r²SCAN gives Sn3CoFe2 [Cmmm] a number of 5p electrons per tin atom in filled states of 2.8 and a Sn 5p-band center vs. EF (occupied states) of -3.77 eV.

r²SCAN gives YSc3Hf2N6 [C2/m] a number of 4d electrons per yttrium atom in filled states of 1.6, an Y 4d-band center vs. EF (occupied states) of -4.18 eV, a number of 3d electrons per scandium atom in filled states of 1.5, a Sc 3d-band center vs. EF (occupied states) of -3.93 eV, a number of 5d electrons per hafnium atom in filled states of 2.2 and a Hf 5d-band center vs. EF (occupied states) of -4.68 eV.

r²SCAN gives BaSnAs2O8 [C2/m] a number of 4s electrons per arsenic atom in filled states of 0.5, a centre of gravity of the occupied As 4s states with respect to the top of the valence band of -8.24 eV, a number of 4p electrons per arsenic atom in filled states of 1.2, a centre of gravity of the occupied As 4p states with respect to the top of the valence band of -4.37 eV, a number of 2p electrons per oxygen atom in filled states of 5.0 and a centre of gravity of the occupied O 2p states with respect to the top of the valence band of -2.13 eV.

r²SCAN gives InPtBa2O6 [R-3m] a number of 5p electrons per indium atom in filled states of 0.7, an In 5p-band center vs. EF (occupied states) of -4.07 eV, a number of 2p electrons per oxygen atom in filled states of 5.0 and an O 2p-band center vs. EF (occupied states) of -2.56 eV.

r2SCAN+rVV10 gives AgCeSb2 [P4/nmm] a number of 5d electrons per cerium atom in filled states of 2.3, a Ce 5d-band center vs. EF (occupied states) of -2.60 eV, a number of 4f electrons per cerium atom in filled states of 1.2, a Ce 4f-band center vs. EF (occupied states) of -0.26 eV, a number of 4d electrons per silver atom in filled states of 9.8 and an Ag 4d-band center vs. EF (occupied states) of -4.86 eV.

r²SCAN predicts that La2PdO2 [I4/mmm] has a number of 2p electrons per oxygen atom in filled states of 4.6 and a centre of gravity of the occupied O 2p states with respect to the top of the valence band of -4.13 eV.

r2SCAN+U gives NiCdK2F6 [Fm-3m] a number of 2p electrons per fluorine atom in filled states of 5.8 and a centre of gravity of the occupied F 2p states with respect to the top of the valence band of -2.90 eV.

r²SCAN predicts that K2IrTe3O12 [C2/m] has a number of 3p electrons per potassium atom in filled states of 6.0, a centre of gravity of the occupied K 3p states with respect to the top of the valence band of -13.08 eV, a number of 5d electrons per iridium atom in filled states of 6.5, a centre of gravity of the occupied Ir 5d states with respect to the top of the valence band of -3.51 eV, a number of 5s electrons per tellurium atom in filled states of 0.7 and a centre of gravity of the occupied Te 5s states with respect to the top of the valence band of -11.37 eV.

r²SCAN gives C15 Pt2La [Fd-3m] a number of 5d electrons per lanthanum atom in filled states of 2.2, a La 5d-band center vs. EF (occupied states) of -3.33 eV, a number of 4f electrons per lanthanum atom in filled states of 0.2, a La 4f-band center vs. EF (occupied states) of -2.56 eV, a number of 5d electrons per platinum atom in filled states of 8.9 and a Pt 5d-band center vs. EF (occupied states) of -3.56 eV.

r²SCAN gives GaRh5Ca2Ge2 [P4/mbm] a number of 4s electrons per germanium atom in filled states of 1.4, a Ge 4s-band center vs. EF (occupied states) of -9.84 eV, a number of 4p electrons per germanium atom in filled states of 2.8 and a Ge 4p-band center vs. EF (occupied states) of -4.08 eV.

r2SCAN+rVV10 predicts that YAgNa2Br6 [R3] has a number of 4d electrons per silver atom in filled states of 9.9, a centre of gravity of the occupied Ag 4d states with respect to the top of the valence band of -1.69 eV, a number of 4d electrons per yttrium atom in filled states of 1.7, a number of 4p electrons per bromine atom in filled states of 5.5 and a centre of gravity of the occupied Br 4p states with respect to the top of the valence band of -1.84 eV.

r²SCAN predicts that Cu2Ca2SrGe2 [R-3m] has a number of 3d electrons per copper atom in filled states of 9.8, a Cu 3d-band center vs. EF (occupied states) of -2.95 eV, a number of 4s electrons per germanium atom in filled states of 1.7, a Ge 4s-band center vs. EF (occupied states) of -8.40 eV, a number of 4p electrons per germanium atom in filled states of 4.1 and a Ge 4p-band center vs. EF (occupied states) of -2.06 eV.